Calculated properties

1. clean m-HfO2(-111), surface Hf atom (bonded to 6 O, and to Cl of the adsorbate; 1.4 Å below the adsorbate-free surface's top heavy atom; one of 4 alike) beside intact adsorbed ZrCl4, coverage 0.76 per nm²: PBEsol ΔSCF on r²SCAN+rVV10 geometries (remark: its lab check passed, but had no case like this; partly dissociated, with a bond stretched by over 18%; less sure for a transition metal in a compound) Hf 4f7/2 binding energy shift relative to the substrate peak 0.02 eV